First-principles data

Within DFT-LDA, monoclinic intermetallic LiAg<sub>2</sub> [No. 10] (+0.5% uniaxial strain along [010]) is found to have a near-Fermi-level density of states (DOS, window half-width ≈ 0.2 eV) of 0.251 states/eV per atom, a strain energy of 0.050 meV per atom and a stress along the uniaxial loading direction (positive for tension) of 0.325 GPa. orthorhombic intermetallic HfZr<sub>2</sub>Ni<sub>3</sub>Al<sub>3</sub> [No. 38] (+2.25% biaxial strain in the (001) plane, other dimensions held) was studied in DFT (PBEsol), where its near-Fermi-level density of states (DOS, window half-width ≈ 0.2 eV) equals 0.503 states/eV per atom, its strain energy equals 15.88 meV per atom and its mean in-plane normal stress in the tension-positive convention equals 6.946 GPa. rhombohedral intermetallic Li<sub>4</sub>NiHg<sub>2</sub>Sn [No. 160] (-0.8% uniaxial strain along [0001]) was studied in DFT (PBEsol), where its near-Fermi-level density of states (DOS, window half-width ≈ 0.2 eV) equals 0.332 states/eV per atom, its strain energy equals 0.326 meV per atom and its stress along the uniaxial loading direction (positive for tension) equals -0.754 GPa. Within DFT (PBEsol), tetragonal intermetallic NiCu<sub>3</sub> [No. 139] is found to have a near-Fermi-level density of states (DOS, window half-width ≈ 0.2 eV) of 0.445 states/eV per atom, a ⟨v<sub>F</sub>⟩ of 5.655 10⁵ m/s, an orientationally averaged unscreened plasma frequency of 6.193 eV, an intraband plasma energy for polarisation parallel to the basal plane of 6.032 eV, a c-axis Drude plasma frequency of 6.504 eV and a directionally averaged resistivity–mean free path product of 8.102 10⁻¹⁶ Ω m².